DFT results

With r²SCAN+rVV10, we obtain for the reaction Si-C + NH3 → Si-NH2 + H-C of one molecule with one Si-C bond in hydrogenated amorphous silicon carbonitride (a-SiCN:H, 39 at.% H, Si36N22C28H54 cell) (at one 1.92 Å bond picked for a low transition state, with the attacked Si bonded to 2 N and 2 C, and the leaving C to 1 H and 3 Si at angles of 93°, 102° and 146° to the bond, before the molecule comes) (remark: the glass is a bond-switching model) a Bader charge of the attacked Si of 2.87 e and a Bader charge of the leaving C of -2.11 e.